DFT results

Q: What does r²SCAN give for orthorhombic Fe$_{2}$CaSiC (Cmcm)?
A: The modulus of rigidity (G) is 66 GPa and the elastic modulus (E) is 167 GPa.

Q: What does r2SCAN+rVV10 give for monoclinic TlKS (P2$_{1}$/m)?
A: The V/N is 30.7 Å³/atom.

Task: estimate the r²SCAN result for cubic Ru$_{4}$PrAs$_{12}$ (Im-3).
Answer: mass per unit volume 7.70 g/cm3, formation energy ΔE$_{cp}$ relative to the most competing phases 1 meV per atom and density of states at the Fermi level 0.39 per eV per atom

Task: estimate the the study of a defect in DD-RSH-CAM (with r2SCAN's lattice and size correction) result for S vacancy in Zn3SeS2 (Cc).
Answer: DD-RSH-CAM acceptor ionisation energy of the defect, measured from the valence band edge 3.16 eV, depth of the deepest CTL from the closest band edge (DD-RSH-CAM functional) 1.82 eV and donor ionization energy of the anion vacancy relative to the conduction band edge from DD-RSH-CAM 1.84 eV

Q: What does r²SCAN give for the (100) surface of monoclinic Nb$_{4}$PdSr$_{23}$O$_{32}$ (Cm) (remark: may be polar)?
A: The surface energy per unit area is 0.64 J/m².

Q: What does r²SCAN give for the (110) surface of Ru2TiSi (Fm-3m) (remark: on (110), O next to Ti, H to Ru and Ti)?
A: The r2SCAN H$_{2}$O* dissociation barrier is 0.41 eV and the E$_{TS}$(H$_{2}$O dissociation, r²SCAN) is -0.53 eV.

Q: What does G₀W₀@r2SCAN give for orthorhombic ordered Sc$_{0.5}$Al$_{0.5}$N (Pmc2$_{1}$) (start: r²SCAN)?
A: The G0W0-corrected r2SCAN minimum direct band gap is 4.56 eV and the minimum direct gap minus fundamental gap from G0W0 on top of r2SCAN is 0.03 eV.

Q: What does r2SCAN+rVV10 give for tetragonal Ga$_{4}$GeSb$_{2}$Te (I-42m)?
A: The mass per unit volume is 5.48 g/cm3, the formation energy ΔE$_{cp}$ relative to the most competing phases is 5 meV per atom and the cohesion energy is 3.23 eV atom⁻¹.

Q: What does HSE06 give for Sm2Hf2O7 (Fd-3m) (remark: 4f levels left out)?
A: The calculated min. direct gap is 5.24 eV and the calculated band gap in the presence of spin-orbit coupling is 5.15 eV.

Q: What does r²SCAN give for rhombohedral Ag$_{6}$Pd (R-3m)?
A: The V/N is 17.0 Å³/atom.

Q: What does r2SCAN+U give for monoclinic Cr$_{2}$ScLiO$_{8}$ (C2/m)?
A: The E$_{f}$ is -2.26 eV atom⁻¹.

Q: What does r²SCAN give for orthorhombic Al$_{6}$Mn?
A: The lowest E$_{f}$ (antisite pair) is 1.29 eV.

Q: What does r2SCAN+rVV10 give for Zr3Ge (P42/n)?
A: The net magnetic moment μ is 0.00 μB per atom.

Task: estimate the r²SCAN result for triclinic Ta$_{2}$Zn$_{2}$O$_{7}$ (P-1).
Answer: net magnetic moment μ 0.00 μB per atom

Task: estimate the r²SCAN result for Zr2Co2Zn (Immm).
Answer: E$_{f}$ -0.27 eV atom⁻¹

Q: What does r²SCAN give for orthorhombic ZnNi$_{2}$Ra (Pmma)?
A: The E$_{f}$ is -0.03 eV atom⁻¹.

Task: estimate the PBEsol, at the ground state's structure result for triclinic Hf$_{3}$Lu$_{4}$O$_{12}$ (P-1) (site: Lu3).
Answer: Ce(III) 5d level depth below E$_{C}$ (est.) 0.65 eV

Q: What does r2SCAN+rVV10 give for BiSbTe2S (R3m)?
A: The mass per unit volume is 6.63 g/cm3, the formation energy ΔE$_{cp}$ relative to the most competing phases is 5 meV per atom and the cohesion energy is 2.95 eV atom⁻¹.

Q: What does r2SCAN+rVV10 give for orthorhombic InMg$_{2}$AgS$_{4}$ (Pmn2$_{1}$)?
A: The modulus of rigidity (G) is 17 GPa and the elastic modulus (E) is 46 GPa.

Task: estimate the r²SCAN result for cubic BiPtDy (F-43m) (remark: 4f moments left out).
Answer: net magnetic moment μ 0.00 μB per atom

Task: estimate the r2SCAN+rVV10 result for orthorhombic TcU$_{2}$ (Cmmm) (NSP calculation).
Answer: E$_{f}$ 0.07 eV atom⁻¹

Task: estimate the r²SCAN result for tetragonal Be$_{2}$Ta$_{3}$ (P4/mbm).
Answer: elongation of the equilibrium crystal shape 1.01, Wulff shape flatness 1, percentage area of the main crystallographic form in the equilibrium habit 22 %, mean surface energy of the equilibrium morphology 3.00 J/m², nanoparticle formation energy (size 5 nm) 0.122 eV atom⁻¹ and sphericity of the Wulff shape 0.97

Q: What does r²SCAN give for tetragonal Ca$_{2}$SiB$_{2}$O$_{7}$ (P-42$_{1}$m)?
A: The E$_{f}$ is -3.08 eV atom⁻¹.

Q: What does r²SCAN give for the (001) surface of Mg6GaGe2 (Immm)?
A: The surface energy per unit area is 0.81 J/m².

Q: What does G₀W₀@r2SCAN (with r2SCAN's spin-orbit coupling added) give for Cd4ZnSe5 (R3m)?
A: The calculated minimum direct band gap (G0W0+SOC) is 1.67 eV and the calculated difference between the direct and fundamental band gaps (G0W0+SOC) is 0.00 eV.

Task: estimate the r²SCAN result for tetragonal Ti$_{2}$Ca$_{3}$O$_{7}$ (I4/mmm).
Answer: V/N 12.0 Å³/atom

Task: estimate the r²SCAN result for tetragonal Ni$_{2}$YGe$_{2}$ (I4/mmm).
Answer: mass per unit volume 7.34 g/cm3, formation energy ΔE$_{cp}$ relative to the most competing phases -44 meV per atom, cohesion energy 4.95 eV atom⁻¹ and density of states at the Fermi level 0.61 per eV per atom

Task: estimate the r2SCAN+rVV10 result for the (0001) surface of rhombohedral Ti$_{3}$La$_{4}$O$_{12}$ (R-3) (atoms: as cut).
Answer: ionisation energy I at the semilocal level 4.13 eV and semilocal EA 0.71 eV

Task: estimate the r2SCAN+rVV10 result for the (010) surface of triclinic SnCsSe$_{3}$ (P-1).
Answer: surface energy per unit area 0.17 J/m²

Q: What does HSE06 with spin-orbit coupling where it matters, at 300 K give for tetragonal Ti$_{2}$CaRaO$_{6}$ (P4/mmm)?
A: The m*$_{DOS}$,e (HSE06) is 1.83 mₑ.

Q: What does G0W0 with spin-orbit coupling give for orthorhombic ordered Mg$_{0.5}$Cd$_{0.5}$Se (Pna2$_{1}$)?
A: The calculated energy band gap is 3.03 eV.

Q: What does evGW0 give for w-AlN?
A: The calculated energy band gap is 6.60 eV.
In experiments on it, the band gap is 6.3 eV (direct).